Simulation summary

Calculations on cubic AlLiK<sub>2</sub>F<sub>6</sub> (Fm-3m) (gap: HSE06) with the Bethe-Salpeter equation (on r2SCAN's bands, from HSE06's gap) yield an E<sub>opt</sub> (lowest bright exciton, band gap from HSE06) of 8.88 eV.
With the Bethe-Salpeter equation (on r2SCAN's bands, from HSE06's gap), we obtain for BeCO<sub>3</sub> (P3<sub>1</sub>21) (gap: HSE06) an E<sub>opt</sub> (lowest bright exciton, band gap from HSE06) of 6.27 eV.
Calculations on y-Y<sub>2</sub>Si<sub>2</sub>O<sub>7</sub> (gap: HSE06) with the Bethe-Salpeter equation (on r2SCAN's bands, from HSE06's gap) yield an E<sub>opt</sub> (lowest bright exciton, band gap from HSE06) of 6.48 eV.
With the Bethe-Salpeter equation (on r2SCAN's bands, from HSE06's gap), we obtain for PtPbF<sub>6</sub> (R-3) (gap: HSE06) an E<sub>opt</sub> (lowest bright exciton, band gap from HSE06) of 3.76 eV.
Calculations on AlCsI<sub>4</sub> (I-4) (gap: HSE06) with the Bethe-Salpeter equation (on r2SCAN's bands, from HSE06's gap) yield an E<sub>opt</sub> (lowest bright exciton, band gap from HSE06) of 3.83 eV.
Calculations on Sn<sub>2</sub>PbBrF<sub>5</sub> (Cm) (gap: HSE06) with the Bethe-Salpeter equation (on r2SCAN's bands, from HSE06's gap) yield an E<sub>opt</sub> (lowest bright exciton, band gap from HSE06) of 3.57 eV.
Calculations on K<sub>2</sub>CSe<sub>3</sub> (C2/c) (gap: HSE06) with the Bethe-Salpeter equation (on r2SCAN's bands, from HSE06's gap) yield an E<sub>opt</sub> (lowest bright exciton, band gap from HSE06) of 1.54 eV.
With the Bethe-Salpeter equation (on r2SCAN's bands, from HSE06's gap), we obtain for Rb2MgCdBr6 (P4/m) (gap: HSE06) an E<sub>opt</sub> (lowest bright exciton, band gap from HSE06) of 3.03 eV.
With the Bethe-Salpeter equation (on r2SCAN's bands, from HSE06's gap), we obtain for K2MoO4 (Fd-3m) (gap: HSE06) an E<sub>opt</sub> (lowest bright exciton, band gap from HSE06) of 3.32 eV.
Calculations on CsLi4Cl5 (P-4m2) (gap: HSE06) with the Bethe-Salpeter equation (on r2SCAN's bands, from HSE06's gap) yield an E<sub>opt</sub> (lowest bright exciton, band gap from HSE06) of 6.05 eV.
Calculations on VLi<sub>3</sub>O<sub>4</sub> (P6<sub>3</sub>mc) (gap: HSE06) with the Bethe-Salpeter equation (on r2SCAN's bands, from HSE06's gap) yield an E<sub>opt</sub> (lowest bright exciton, band gap from HSE06) of 3.25 eV.
With the Bethe-Salpeter equation (on r2SCAN's bands, from HSE06's gap), we obtain for YO<sub>2</sub>H<sub>2</sub>F (P-1) (gap: HSE06) an E<sub>opt</sub> (lowest bright exciton, band gap from HSE06) of 5.85 eV.
Calculations on CsClF<sub>4</sub> (Immm) (gap: HSE06) with the Bethe-Salpeter equation (on r2SCAN's bands, from HSE06's gap) yield an E<sub>opt</sub> (lowest bright exciton, band gap from HSE06) of 3.61 eV.
Calculations on Ca3WO6 (R3) (gap: HSE06) with the Bethe-Salpeter equation (on r2SCAN's bands, from HSE06's gap) yield an E<sub>opt</sub> (lowest bright exciton, band gap from HSE06) of 4.01 eV.
With the Bethe-Salpeter equation (on r2SCAN's bands, from HSE06's gap), we obtain for ScMgCs<sub>2</sub>Cl<sub>6</sub> (P-6m2) (gap: HSE06) an E<sub>opt</sub> (lowest bright exciton, band gap from HSE06) of 1.11 eV.
Calculations on CsCH<sub>3</sub> (P6<sub>3</sub>mc) (gap: HSE06) with the Bethe-Salpeter equation (on r2SCAN's bands, from HSE06's gap) yield an E<sub>opt</sub> (lowest bright exciton, band gap from HSE06) of 2.33 eV.
Calculations on vacancy-ordered double perovskite Cs<sub>2</sub>TeBr<sub>6</sub> (Fm-3m) (gap: HSE06) with the Bethe-Salpeter equation (on r2SCAN's bands, from HSE06's gap) yield an E<sub>opt</sub> (lowest bright exciton, band gap from HSE06) of 2.35 eV.
With the Bethe-Salpeter equation (on r2SCAN's bands, from HSE06's gap), we obtain for MoCdTeO<sub>6</sub> (P-42<sub>1</sub>m) (gap: HSE06) an E<sub>opt</sub> (lowest bright exciton, band gap from HSE06) of 3.59 eV.
Calculations on Cs4BiSbCl12 (R-3m) (gap: HSE06) with the Bethe-Salpeter equation (on r2SCAN's bands, from HSE06's gap) yield an E<sub>opt</sub> (lowest bright exciton, band gap from HSE06) of 0.67 eV.
Calculations on InTlSi<sub>2</sub>Se<sub>6</sub> (P1) (gap: HSE06) with the Bethe-Salpeter equation (on r2SCAN's bands, from HSE06's gap) yield an E<sub>opt</sub> (lowest bright exciton, band gap from HSE06) of 2.95 eV.
With the Bethe-Salpeter equation (on r2SCAN's bands, from HSE06's gap), we obtain for InCsO<sub>2</sub> (P4/nmm) (gap: HSE06) an E<sub>opt</sub> (lowest bright exciton, band gap from HSE06) of 2.00 eV.
With the Bethe-Salpeter equation (on r2SCAN's bands, from HSE06's gap), we obtain for BeSO<sub>4</sub> (P3<sub>1</sub>21) (gap: HSE06) an E<sub>opt</sub> (lowest bright exciton, band gap from HSE06) of 7.90 eV.
Calculations on Sn<sub>2</sub>AcBr<sub>7</sub> (P2<sub>1</sub>) (gap: HSE06) with the Bethe-Salpeter equation (on r2SCAN's bands, from HSE06's gap) yield an E<sub>opt</sub> (lowest bright exciton, band gap from HSE06) of 3.27 eV.
With the Bethe-Salpeter equation (on r2SCAN's bands, from HSE06's gap), we obtain for TlCs<sub>4</sub>Br<sub>5</sub> (R-3m) (gap: HSE06) an E<sub>opt</sub> (lowest bright exciton, band gap from HSE06) of 3.98 eV.